Calculated properties

Crystal  Symmetry  Functional  Remark  Result  measured
In3Ti2S8(211)  Imm2, orthorhombic  DFT-r2SCAN  may be polar  surface energy 0.32 J/m²  -
low clinoenstatite magnesium metasilicate  -  DFT-r2SCAN  -  shear modulus 79 GPa; Young's modulus 192 GPa  MgSiO3 (enstatite, orthorhombic pyroxene): shear modulus 75.7 GPa (298 K, isotropic average); MgSiO3 (phase not stated): Young's modulus 90 GPa (ceramic)